DFT results

| formula | symmetry | theory | result | experimental value |
|---|---|---|---|---|
| Ac₅Sn₃O | P6₃/mcm | r2SCAN+rVV10 | volumetric mass density 8.59 g/cm3; formation energy ΔEcp relative to the most competing phases 46 meV atom⁻¹; E_coh 4.93 eV per atom; DOS at the Fermi level 0.45 per eV per atom | - |
| MgIn₂SnAs₄ | I4̄2m | r2SCAN+rVV10 | volumetric mass density 5.03 g/cm3; formation energy ΔEcp relative to the most competing phases 0 meV atom⁻¹; E_coh 3.23 eV per atom | - |
| Ca₁₁Bi₂O₁₁ | I4/mmm | rev-vdW-DF2 | volumetric mass density 4.61 g/cm3; formation energy ΔEcp relative to the most competing phases 104 meV atom⁻¹; DOS at the Fermi level 0.10 per eV per atom | - |
| HgCdP₄ | C222₁ | r2SCAN+rVV10 | volumetric mass density 5.49 g/cm3; formation energy ΔEcp relative to the most competing phases 39 meV atom⁻¹; E_coh 2.78 eV per atom | - |
| BaPdF5 | C2/c | r2SCAN | volumetric mass density 5.45 g/cm3; formation energy ΔEcp relative to the most competing phases 15 meV atom⁻¹; E_coh 4.19 eV per atom | - |
| Re₆IrPt | P6̄m2 | r2SCAN | volumetric mass density 21.40 g/cm3; formation energy ΔEcp relative to the most competing phases -2 meV atom⁻¹; E_coh 7.51 eV per atom; DOS at the Fermi level 0.56 per eV per atom | - |
| Ge₃SbO₈ | Immm | r2SCAN | volumetric mass density 6.19 g/cm3; formation energy ΔEcp relative to the most competing phases 154 meV atom⁻¹; E_coh 4.62 eV per atom; DOS at the Fermi level 0.13 per eV per atom | - |
| Ir₂Pt₆BeSi₃ | R3m | r2SCAN | volumetric mass density 15.51 g/cm3; formation energy ΔEcp relative to the most competing phases 8 meV atom⁻¹; E_coh 6.23 eV per atom; DOS at the Fermi level 0.29 per eV per atom | - |
| Sc₆As₅Se | C2/m | r2SCAN | volumetric mass density 4.89 g/cm3; formation energy ΔEcp relative to the most competing phases -4 meV atom⁻¹; E_coh 5.09 eV per atom; DOS at the Fermi level 0.19 per eV per atom | - |
| Hf₃Ti₂Si₃B | P6₃/mcm | r2SCAN | volumetric mass density 8.61 g/cm3; formation energy ΔEcp relative to the most competing phases 46 meV atom⁻¹; E_coh 6.27 eV per atom; DOS at the Fermi level 0.60 per eV per atom | - |
| BePdSe2 | P-4m2 | r2SCAN | volumetric mass density 5.82 g/cm3; formation energy ΔEcp relative to the most competing phases 29 meV atom⁻¹; E_coh 3.87 eV per atom | - |
| MgSn₃Sb₄ | Pm3̄m | r2SCAN | volumetric mass density 6.37 g/cm3; formation energy ΔEcp relative to the most competing phases 104 meV atom⁻¹; E_coh 2.73 eV per atom; DOS at the Fermi level 0.60 per eV per atom | - |
| La₂MgNS₂ | P3̄m1 | r2SCAN+rVV10 | volumetric mass density 5.18 g/cm3; formation energy ΔEcp relative to the most competing phases 103 meV atom⁻¹; E_coh 5.44 eV per atom; DOS at the Fermi level 0.26 per eV per atom | - |
| HoScS₃ | Pnma | r2SCAN | volumetric mass density 4.82 g/cm3; formation energy ΔEcp relative to the most competing phases 9 meV atom⁻¹ | - |
| Rb₂BaFeCrO₈ | R3m | r2SCAN+U | volumetric mass density 4.21 g/cm3; formation energy ΔEcp relative to the most competing phases 48 meV atom⁻¹ | - |
| SiO₂ (silica) | P2₁ | r2SCAN | volumetric mass density 2.56 g/cm3; formation energy ΔEcp relative to the most competing phases 1295 meV atom⁻¹; E_coh 5.18 eV per atom | SiO2 (hexagonal): density 2650 kg/m³, or 2.65 g/cm³ (298 K); SiO2 (phase not stated): cohesive energy 445.8 kcal/mol (atomization enthalpy of polymeric solid) |
| Tm₁₁S₁₅ | C2/m | r2SCAN | volumetric mass density 6.44 g/cm3; formation energy ΔEcp relative to the most competing phases 19 meV atom⁻¹; DOS at the Fermi level 0.16 per eV per atom | - |
| Si6As8Se3 | P3m1 | r2SCAN+D4 | volumetric mass density 4.06 g/cm3; formation energy ΔEcp relative to the most competing phases 103 meV atom⁻¹ | - |
| Lu₂Sn₄O₇ | P2₁ | r2SCAN | volumetric mass density 6.97 g/cm3; formation energy ΔEcp relative to the most competing phases 54 meV atom⁻¹; E_coh 5.51 eV per atom | - |
| Tl₂Ta₂SiBAsO₁₂ | P2₁2₁2₁ | r2SCAN | volumetric mass density 7.00 g/cm3; formation energy ΔEcp relative to the most competing phases 15 meV atom⁻¹; E_coh 5.95 eV per atom | - |
| LiMo2N3 | P63/mmc | r2SCAN | volumetric mass density 6.96 g/cm3; formation energy ΔEcp relative to the most competing phases -101 meV atom⁻¹; E_coh 5.29 eV per atom; DOS at the Fermi level 0.21 per eV per atom | - |
| Sn₂OIF | Ccc2 | r2SCAN | volumetric mass density 5.89 g/cm3; formation energy ΔEcp relative to the most competing phases 57 meV atom⁻¹; E_coh 3.69 eV per atom | - |
| GeSe (germanium selenide) | P2₁3 | r2SCAN+rVV10 | volumetric mass density 5.34 g/cm3; E_coh 3.56 eV per atom | GeSe (Pnma): density 5.6 g/cm³, cohesive energy 642 kJ/mol (heats of formation) |
| BeTiBO₄ | Pnma | r2SCAN | volumetric mass density 3.81 g/cm3; formation energy ΔEcp relative to the most competing phases 170 meV atom⁻¹; E_coh 6.47 eV per atom | - |